Calculated properties

zinc-blende SiGe (F-43m), interstitial vanadium, chemically ordered alloy, defect charge +2, total spin 3/2, approximate point group Td | DD-PBE0 on HSE06 geometries | total germanium spin population 0.56 electrons | total silicon spin population 0.19 electrons | total vanadium spin population 2.25 electrons
O interstitial at the a-SiO2/a-InGaZnO4 interface, structural model 2, d = 5.2 Å from interface 2 into a-InGaZnO4, bonding: 1 O (q = +2), 1 Si + 2 Zn (q = -2) | HSE06 (remark: one site in one model; the defect moves or rebonds away from this site) | total spin magnetic moment (q = 0) 0.00 Bohr magnetons | shortest bond distance from the O atom, to a neighbouring Ga, charge state 0 1.904 Å | IAO partial charge on O (charge state 0) -0.99 e
one-electron reduction of aqueous [Cu(NH2OH)3(H2O)3]²⁺ to [Cu(NH2OH)3]⁺ and 3 H2O, ligand, in any protonation state: hydroxylamine | ωB97M-V/SMD//B3LYP-D4 with no outer waters and a literature proton hydration energy (remark: this method missed its lab check; the method's mean absolute error on like measurements is 0.49 V) | standard electrode potential vs SHE 0.66 V
bare C54-TiSi2(001), surface Si atom (bonded to 2 Si and 3 Ti, and to S of the adsorbate; 0.1 Å below the adsorbate-free surface's top heavy atom) beside reacted SOCl2 (split into S (on Si and Ti), O (on Si and Ti) and 2 × Cl (on Ti)), coverage 0.64 per nm² | RPBE ΔSCF on r²SCAN+rVV10 geometries (remark: its lab check passed, but had no case like this; the thin slab distorts; the surface is metastable, as it has a lower form; other products may be lower) | Si 2p3/2 core-level binding energy relative to EF (calibrated against one experimental peak) 99.71 eV | Si 2p3/2 core-level shift with respect to the substrate line 0.64 eV
ZrSiO4 (I41/amd), interstitial B, dopant-favourable growth limit, μ_B − μ_B(elemental) = -0.16 eV | r²SCAN with HSE06 band edges (remark: a lower state may be missing; not checked against measurements) | formation energy at the VBM for charge state +2 -2.91 eV | formation energy at the VBM for charge state +1 0.68 eV | formation energy at the VBM for charge state 0 6.25 eV | formation energy at the VBM for charge state -1 10.74 eV | formation energy at the VBM for charge state -2 16.13 eV | formation energy at the VBM for charge state -3 21.69 eV
SiO2 on Si(110), added Cl atom (bonded to 1 Si at 2.03 Å; 2.4 Å into the amorphous SiO2 from the interface) at a Si dangling bond (backed by two O and one Si) with added Cl (charge 0; 1.8 Å into the amorphous SiO2 from the interface) in a stack | HSE06 (remark: one small model of the interface) | ground-state Cl partial charge from intrinsic atomic orbitals -0.28 e
inward migration of N at the Si-terminated t-MoSi2(112) surface, 1.2 N/nm², most stable site at depth ≤ 2.15 Å → most stable site at 2.15–4.3 Å depth | BEEF-vdW on rescaled rev-vdW-DF2 geometries (remark: not checked against measurements; not the effective barrier, as the route passes a lower minimum that would trap the atom) | saddle-point energy relative to the initial site, ZPE not included 1.37 eV
(111) superlattice composed of the perovskites BaTiO3 and BaZrO3, 2/2 cation-plane stacking, zero stress, P1 symmetry, pseudocubic a ≤ b ≤ c | PBEsol (remark: not checked against measurements; functionals disagree on whether it's polar) | mean Ti polar displacement along the a axis 0.009 Å | polar displacement parallel to b averaged over titanium sites 0.053 Å | mean Ti polar displacement ⟨uc⟩ 0.059 Å
bare RuAl(110), ordered monolayer of the alkyne C6H10 (R-C≡CH → RCC* + ½ H2, R = butyl), 3.99 molecules per nm², 1 per cell | r²SCAN+rVV10 on rev-vdW-DF2 geometries (remark: this kind of calculation missed its lab check; r2SCAN+rVV10's magnetism here may be an artefact; such changes were mostly too negative) | ΔΦ -0.79 eV
bare Si(100), with buckled dimers (p(2×2)), C atom (in C4H10N; bonded to 2 H, N and C; one of 2 alike) of reacted Ta(NtBu)(NEt2)3 (split into C12H29N3Ta (on Si) and C4H10N (on Si)), coverage 0.42 per nm² | HSE06 ΔSCF on r²SCAN+rVV10 geometries (remark: its lab check passed, but had no case like this; other products may be lower) | C 1s binding energy (referenced to the vacuum level of the adsorbate-free surface, calibrated to one measured line) 290.43 eV
GaAl3P4 (P-43m), interstitial O, an ordered alloy, with the pure elements as reservoirs | r²SCAN with HSE06 band edges (remark: a lower state may be missing; not checked against measurements) | ΔHf (EF = E_VBM + Eg/2) -1.75 eV | stable charge state q at midgap EF 0.00 e
thermal ALD of NiAl on Al-terminated NiAl(100) from Ni(iPr-amd)2, then Al(N(CH3)2)3, then H2, doses: 10 Pa for 2 s then 100 Pa for 10 s then 100 Pa for 10 s, with 5 s purges, iPr-amd: N,N'-diisopropylacetamidinate | a mean-field microkinetic model on rev-vdW-DF2 (worse than guessing on published processes) (remark: this model missed its lab check; the model has no sink for the precursor's carbon, so any that stays limits growth; the cycles deposit an excess of the co-reactant's metal, with solid AlN favoured) | net Al loading per cycle at T = 300 °C 8.3 atoms/nm² | net Ni loading per cycle at T = 300 °C 0.018 atoms/nm²
Mo/o-HfO2/Mo stack in short circuit ((001)-oriented Pca2_1 film, (110)-oriented metal), 8 cation planes thick, bcc Mo strained to fit the film, abrupt single-domain model, polarization counted from cubic fluorite, with 1/2 O added and 1/2 H added for each outermost cation at its top interface, polarized away from the top interface | PBEsol on r²SCAN+rVV10 geometries (remark: not checked against measurements; includes any change in the interface's reconstruction) | energy change from the stoichiometric interface relative to O2 and H2 at 0 K, uncorrected -4.44 eV per OH added
amorphous In-Ga oxide (In:Ga = 1:5), O atom (bonded to 1 In and 2 Ga; 3.23 Å from the defect) at an O vacancy (charge 0; the missing O was bonded to 3 Ga; nearest metals Ga at 1.5 Å, Ga at 1.8 Å, Ga at 2.4 Å, Ga at 2.9 Å and In at 3.6 Å) | r²SCAN (remark: such values missed their lab check; a learned potential made the glass) | ¹⁷O C_Q 4.65 MHz | asymmetry ηQ of the quadrupole coupling tensor 0.64
the reaction HCl* → Cl* + H* on Si/Ti-terminated Ti5Si3(0001) | optB88-vdW//rev-vdW-DF2 (remark: not checked against measurements; the program warned about an electronic state) | reaction energy with each species adsorbed separately -3.68 eV
α-cristobalite SiO2(101) with a single-silanol density of 4.9 nm⁻², band of the Si-O stretch of OH bonded to Hf and Si (one mode per cell) at the reacting site before the step O-HfCl3* + tBuOH → O-HfCl2(OtBu)* + HCl (earlier: HfCl4 binds at O-H and loses Cl as HCl), A_cell = 1.6 nm² | rev-vdW-DF2 (remark: such values missed their lab check in r2SCAN+rVV10; less sure, as it couples to atoms that were held) | band position (harmonic approximation) 800 cm-1